First-principles data

InScS$_2$ (R3m, No. 160) by DFT (PBEsol) -> bulk modulus 53 GPa
AuAsS$_2$ (P$\bar{1}$, No. 2) by DFT (r2SCAN) -> bulk modulus 25 GPa
TaPtGa (F-43m) by vdW-DF3-opt1 -> bulk modulus 189 GPa
TiTaC (Cm, No. 8) by PET-OMat-S (machine-learned potential) -> bulk modulus 211 GPa
ZnHg$_2$SeTe$_2$ (Cm, No. 8) by Stillinger-Weber (force field) -> bulk modulus 50 GPa
AlIn$_3$PNSb$_2$ (Pm, No. 6) by DFT (PBEsol) -> bulk modulus 61 GPa
NiVTa$_2$ (P4/mmm, No. 123) by MACE-MPA-0 (machine-learned potential) -> bulk modulus 184 GPa
ZnPd$_3$Ag$_2$ (P4/mmm, No. 123) by SevenNet-0 (machine-learned potential) -> bulk modulus 128 GPa
AuPt$_2$Mo (P4/mmm, No. 123) by hybrid DFT (HSE06) -> bulk modulus 230 GPa
Sn4S5 (I4/m) by DFT (PBEsol) -> bulk modulus 53 GPa
Cu2CdSiO4 (C2/m) by hybrid DFT (HSE06) -> bulk modulus 149 GPa
Zr$_3$Ru$_4$Ge (Im$\bar{3}$m, No. 229) by PET-OMat-S (machine-learned potential) -> bulk modulus 188 GPa
CaCsP (P4/nmm, No. 129) by DFT (PBEsol) -> bulk modulus 24 GPa
GaZrHf (P6$_3$/mmc, No. 194) by PET-OMat-S (machine-learned potential) -> bulk modulus 108 GPa
scandium arsenate (I4$_1$/a, No. 88) by DFT (PBEsol) -> bulk modulus 174 GPa
GaAl$_2$N$_2$As (P3m1, No. 156) by DFT (PBEsol) -> bulk modulus 121 GPa
CsKPdI3Cl (Pm) by SevenNet-l3i5 (machine-learned potential) -> bulk modulus 7 GPa
stannite HgCu$_2$GeTe$_4$ by DFT (PBEsol) -> bulk modulus 54 GPa
AlGa$_2$ScN$_4$ (Cmmm, No. 65) by DFT (PBEsol) -> bulk modulus 230 GPa
Cu$_2$MoTi$_3$ (P$\bar{3}$m1, No. 164) by EAM (force field) -> bulk modulus 113 GPa
PbCdP$_2$ (I$\bar{4}$2d, No. 122) by DFT (r2SCAN) -> bulk modulus 56 GPa
AlGeTe3 (P-31m) by optPBE-vdW -> bulk modulus 24 GPa
VNb6In (Pm-3) by SevenNet-0 (machine-learned potential) -> bulk modulus 150 GPa
La4Y2SnSiC2 (I4/mmm) by DFT (PBEsol) -> bulk modulus 73 GPa